DFT results

Y₃GaAl₄O₁₂ [R3, no. 146], constrained to the In₃GaAl₄O₁₂ lattice by PBEsol → calculated smallest direct gap 4.057 eV
MgZn5O6 [R3] by PBE0@PBE → calculated smallest direct gap 3.718 eV
Ga3AlS6 [R3] by r²SCAN → calculated smallest direct gap 1.771 eV
monoclinic CDP [P2₁/m, no. 11], under biaxial strain of +1.5% in the (001) plane, other dimensions fixed by revPBE+D3(BJ) → calculated smallest direct gap 5.359 eV